Computed values

formula, symmetry, theory, result
triclinic C12H10N2O4S, P-1, r²SCAN+rVV10, electron DOS mass m_de 12 mₑ; effective density of states at the conduction band edge at 300 K 1e+21 cm⁻³; spacing of the two lowest CBs 0.13 eV; hole mass 5.1 mₑ; hole density-of-states effective mass 8.3 mₑ; hole effective density of states (Nv) at 300 K 5.9e+20 cm⁻³
triclinic Rb4PdSi2O7, P-1, r2SCAN meta-GGA, ΔH_f -2.23 eV/atom